r2SCAN meta-GGA run on a-Ga2O3, 72 Ga atoms, non-defective cell, melt-quench realization 5 (remark: such values missed their lab check; a learned potential made the glass) finished: avg. ⁷¹Ga QCC magnitude (C_Q, all sites) = 16.8 MHz, mean gallium-71 quadrupolar coupling magnitude C_Q for the 39 atoms with 4 oxygen nearest neighbours = 18.5 MHz, mean gallium-71 quadrupolar coupling magnitude C_Q for the 28 atoms with 5 oxygen nearest neighbours = 15.3 MHz, mean gallium-71 quadrupolar coupling magnitude C_Q for the 5 atoms with 6 oxygen nearest neighbours = 12.2 MHz